When scandium replacing magnesium neighboring boron replacing magnesium in B1 magnesium oxide (q = 0, point group C1) is calculated with HSE06 at r2SCAN's lattice, the mean distance from B to 2 O neighbours (for the defect's B) is 1.472 Å.